DFT results

Compound  Space group  Method  Result
Y₆CoIn₂  Fm3̄m, no. 225  r2SCAN  4d-projected local density of states at the Fermi level per eV per yttrium atom 0.81; 3d-projected local density of states at the Fermi level per eV per cobalt atom 0.17; 5s-projected local density of states at the Fermi level per eV per indium atom 0.017; 5p-projected local density of states at the Fermi level per eV per indium atom 0.48
Ca₂Pd₂Al  Immm, no. 71  r2SCAN  3d-projected local density of states at the Fermi level per eV per calcium atom 0.27; 4d-projected local density of states at the Fermi level per eV per palladium atom 0.14; 3p-projected local density of states at the Fermi level per eV per aluminum atom 0.76